First-principles data

crystal, space group, case, functional, remark, result
Rb4CuAgP2, C2/m, C2/m order with 33% unlike pairs, PET-OMat-S (machine-learned potential), -, volume 31.5 Å^3/atom
Ga6NP4As, No. 156, -, MACE-MPA-0 (machine-learned potential), -, GH 34.92 GPa; aggregate Young's modulus Y (VRH) 90.99 GPa; stiffness matrix element C11 117.6 GPa; stiffness matrix element C12 59.65 GPa; stiffness matrix element C13 43.77 GPa; stiffness matrix element C33 165.4 GPa
CrRh3, No. 221, uniaxial strain ∥ [111]: +3.6%, r²SCAN+SOC, -, DOS near EF (about ±0.2 eV) 1.038 states/eV per atom; maximum local spin moment 2.987 μ_B; maximum absolute m_orb over all atomic sites 0.039 μ_B
AuAlSe2, No. 122, -, DFT-r2SCAN, -, enthalpy of formation -0.57 eV per atom
Ti2CoPd, P4/mmm, -, DFT-PBEsol, -, bulk modulus K 183 GPa
SrLuCuS2Se, Cmcm, -, WC, -, hole conductivity effective mass (directional harmonic mean) 0.527 m_e
In2PbS5, No. 1, lattice fixed to that of In2SnS5, TM, -, calculated bandgap energy 1.12 eV
SrPd2Si2, P4/nmm, -, r²SCAN+SOC, -, DOS near EF (about ±0.2 eV) 0.424 states/eV per atom
Ba5As2OSe, No. 123, -, DFT-HSE06, -, mass per unit volume 4.983 g/cm^3; nearest-neighbor distance averaged over all atoms 3.026 angstrom; unit cell dimension a 5.059 angstrom; lattice parameter c 12.13 angstrom; mean distance d_avg of the 9 nearest atoms from the As site 3.573 angstrom
La2FeHgO6, R-3, R-3 order with 57% unlike pairs, SOGGA11, doubtful, net magnetic moment μ 0.20 μB/atom
CuInSn, No. 160, -, SevenNet-0 (machine-learned potential), -, lowest optical-branch frequency at the BZ center (negative for an imaginary mode) 57.04 cm-1
Sr4TaNbN2O6, Amm2, -, DFT-PBEsol, -, onset of the high-absorption region (α ≥ 10/μm) 3.082 eV; reflectivity at 589 nm 18.98 %; refractive index at 589 nm 2.532; 589 nm extinction coefficient 0.157; refractive index at 193 nm 2.042; 193 nm extinction coefficient 0.935
LaVS4, I41/a, -, optPBE-vdW, without LO-TO splitting, highest optical phonon frequency at Γ 455 cm-1
CdCu4S5, No. 82, lattice fixed to that of MnCu4S5, DFT-r2SCAN, -, nearest-neighbor distance averaged over all atoms 2.230 angstrom; mean distance d_avg of the 4 nearest atoms from the Cd site 2.493 angstrom
SnHgSe2, No. 156, -, DFT-HSE06, -, calculated bandgap energy 0.37 eV
C9H5N, P-1, at 3 GPa, B3LYP, -, calculated bandgap energy 4.15 eV
ZrV2SiC4, P3m1, -, MACE-MPA-0 (machine-learned potential), -, GH 59.11 GPa; aggregate Young's modulus Y (VRH) 156.1 GPa; stiffness matrix element C11 232.6 GPa; stiffness matrix element C12 121.6 GPa; stiffness matrix element C13 81.88 GPa; stiffness matrix element C33 265.9 GPa
Hf6ZrTiN2, No. 139, -, DFT-r2SCAN, -, volume 17.9 Å^3/atom
Sc2MnNi3, No. 65, "under uniaxial strain of +1.6% in the [001] direction, other dimensions fixed", DFT-PBEsol, -, DOS near EF (about ±0.2 eV) 0.721 states/eV per atom; spin polarization near EF -25.83 %; maximum local spin moment 3.347 μ_B; strain energy 1.712 meV per atom; uniaxial stress (tension positive) 2.838 GPa
Nb3Mo3SnGe, No. 146, -, DFT-r2SCAN, -, volume 16.7 Å^3/atom
LiLa2NbO6, P21/c, -, BLYP, -, calculated minimum direct energy gap 3.609 eV
Bi3SbSeTe5, R3m, +2% biaxial strain in the (0001) plane, GFN1-xTB (tight binding), -, strain energy 4.548 meV per atom; half-trace of the in-plane stress tensor (compression negative) 1.220 GPa
Lu2OS2, P21/c, at 5 GPa, DFT-PBEsol, -, hole conductivity effective mass (directional harmonic mean) 0.649 m_e
Ti3Ni4Ge4, No. 71, +1% biaxial strain parallel to (001), DFT-r2SCAN, -, unit cell dimension a 3.815 angstrom; unit-cell parameter b 6.498 angstrom; lattice parameter c 12.32 angstrom; mass per unit volume 7.270 g/cm^3; nearest-neighbor distance averaged over all atoms 2.422 angstrom; shortest Ti–neighbor distance in the first coordination shell 2.631 angstrom
CSi4, No. 141, -, GFN1-xTB (tight binding), -, bulk modulus K 119 GPa
Nb3Ir, Pm-3n, "+2.4% biaxial strain in the (111) plane, other dimensions held", DFT-HSE06, -, DOS near EF (about ±0.2 eV) 0.270 states/eV per atom
Ir7In, No. 225, -, SevenNet-0 (machine-learned potential), -, GH 73.75 GPa; aggregate Young's modulus Y (VRH) 204.9 GPa; stiffness matrix element C11 367.9 GPa; stiffness matrix element C12 277.6 GPa; stiffness matrix element C44 102.5 GPa; polycrystalline Poisson's ratio ν (Hill average) 0.389
In6AlAs5Sb2, No. 160, -, DFT-HSE06, -, calculated bandgap energy 0.00 eV
Ag4Ge2S4TeSe, No. 8, -1% biaxial strain parallel to (001), AM05, -, CBM effective mass 0.11 m_e
CoAl7, No. 225, -, r²SCAN+rVV10, -, calculated bandgap energy 0.00 eV
Nb7Ni, No. 229, lattice fixed to that of V7Ni, r²SCAN+rVV10, -, DOS near EF (about ±0.2 eV) 0.688 states/eV per atom; maximum local spin moment 0.000 μ_B
Zr12AlGaO2, No. 148, -, DFT-r2SCAN, -, DOS near EF (about ±0.4 eV) 0.813 states/eV per atom